First-principles data

Hg2Zn3STe4 (R3m); Stillinger-Weber (force field) (remark: without LO-TO splitting); top zone-centre optical mode: 390 1/cm
NbMoSSe3 (P3m1); rVV10; bulk modulus B_0: 50 GPa
Zr3SSe5 (P3m1); r²SCAN+D3(BJ); crystallographic density D_x: 5.155 g/cm³; average nearest-neighbor distance: 2.661 Å; unit-cell parameter a: 3.768 Å; c: 18.35 Å; average of the 6 shortest interatomic distances from the Zr site: 2.668 Å
AgCuAl2 (R3m); r²SCAN; phonon-limited basal-plane resistivity at 300 K: 9.711 micro-ohm cm; c-axis ρ_e-ph at 300 K: 9.300 micro-ohm cm; electron-phonon mass enhancement parameter λ: 0.427; average distance an electron travels between collisions at 300 K: 11.71 nm